Simulation summary

When HgMnRbCsF6 [I-4m2] is calculated with PBE+U, the computed band gap E_g is 1.35 eV.
When CuPbO2 [P4mm] is calculated with rev-vdW-DF2, the heat of formation is -0.91 eV/atom.
We ran PBEsol on B1 zinc oxide and found that its heat of formation is -1.36 eV/atom. In experiments on ZnO (zincite, P63mc), the formation enthalpy is -348.28 kJ/mol (298 K).
We ran PBE on defect chalcopyrite ZnGa2Se4 [I-4] (+3% biaxial strain in the (001) plane, other dimensions held) and found that its nearest-neighbor distance averaged over all atoms is 2.482 angstrom, its d_min(Zn–first shell) is 2.536 angstrom and its longest Zn bond length in the first coordination shell is 2.536 angstrom.
When Li2TaNbO6 [R3] (+2.25% biaxial strain in the (11-20) plane, other dimensions held) is calculated with PBE, the conduction-band effective mass is 1.06 m_0.
We ran PBE on RuCS [Pmn2_1] and found that its volume is 11.9 Å^3/atom.
We ran PBEsol on NbTaO5 [Pmm2] and found that its longest Ta bond length in the first coordination shell is 2.189 angstrom.
We ran PBE+SOC on a sheet of ZrTiSe4 (+0.8% biaxial strain in its plane) and found that its DOS at E_F is 0.086 states/eV per atom.
When TiMoN2 [P-6m2] (+2.4% uniaxial strain along [1-100]) is calculated with revPBE, the electronic density of states near the Fermi level (within about 0.2 eV) is 0.618 states/eV per atom and the average Fermi velocity is 2.621 10⁵ m/s.
When Sn2CuAg5 [Pm] (-3.6% [001] uniaxial strain, lateral dimensions fixed) is calculated with PBE+D3, the electronic density of states near the Fermi level (within about 0.2 eV) is 0.255 states/eV per atom.
We ran LDA on GaSbP6 [R3m] and found that its electronic density of states near the Fermi level (within about 0.2 eV) is 0.196 states/eV per atom.
When SrTiO3 (strontium titanate) [Imma] is calculated with PBEsol, the cell parameter a is 5.507 angstrom, the b lattice parameter is 7.779 angstrom, the unit cell dimension c is 5.523 angstrom, the crystal density is 5.151 g/cc, the nearest-neighbor distance averaged over all atoms is 2.080 angstrom and the d_min(Ti–first shell) is 1.953 angstrom. In experiments on SrTiO3 (tausonite, cubic perovskite, Pm-3m), the density is 5.12 g/cm³.
We ran PBE+rVV10L on Cd2ZnTe3 [I-4m2] (-3% biaxial strain in the (001) plane) and found that its computed lowest direct band-gap energy E_dir is 0.634 eV.
When Nb2CN [Pmm2] (+2% biaxial strain in the (100) plane, other dimensions held) is calculated with SevenNet-l3i5 (machine-learned potential), the E_strain is 18.32 meV per atom and the mean in-plane normal stress in the tension-positive convention is 12.34 GPa.
When InBN2 [P3m1] is calculated with rSCAN, the computed band gap E_g is 1.03 eV.
We ran revPBE on GeSi7 [P-4m2] (-2% biaxial strain in the (001) plane) and found that its volume is 20.6 Å^3/atom.